Simulation summary

With PBEsol on HSE06 geometries, we obtain for the boron–carbon complex ($\mathrm{B_{Si}}$–$\mathrm{C_{i}}$) in 4H-silicon carbide (P6$_3$mc) (4H polytype, charge 0, spin 1/2, on the hexagonal site of Si, about Cs symmetry, nucleus: C with 1 B at 1.46 Å and 2 C at 1.52 Å, part of the defect and with the most spin) an isotropic HFCC for ¹³C of 52.3 MHz, a b(¹³C) (where A∥ = a + 2b) of 51.2 MHz and a spin-up minus spin-down electron count in the atom's Voronoi cell of 0.495 electrons.